Simulation summary

Within DFT (PBEsol), Cu on Nb's site at the 1/2⟨111⟩ edge dislocation in Nb (niobium metal) [No. 229] (Burgers vector b = 1/2⟨111⟩, ξ = ⟨112⟩, glide on (110), linear defect density of 1 per 8.0 Å) is found to have a shortest interatomic distance to Cu in the bulk crystal of 2.81 Å and a Löwdin partial charge of Cu in bulk material of 0.63 e.